First-principles data

Within CCSD(T)//PBE0-D3(BJ), the gas-phase reaction cyclo[CH(CH3)CH2CH2CH2CH2CH2] → cyclo[C(CH3)CH2CH2CH2CH2CH] + H2 (remark: not checked against measurements) is found to have a reaction enthalpy at 298 K of 114.1 kJ/mol.
Within ωB97X-D3(BJ), gaseous Mo(cod)(CO)3 (name: tricarbonyl(1,5-cyclooctadiene)molybdenum) is found to have a shortest Mo-C distance (center to ligand) of 1.929 Å, a longest Mo-C distance (center to ligand) of 2.435 Å, a smallest C-Mo-C angle of 86 degrees, a largest C-Mo-C angle of 91 degrees, a smallest C-Mo-cod angle of 96 degrees and a largest C-Mo-cod angle of 135 degrees.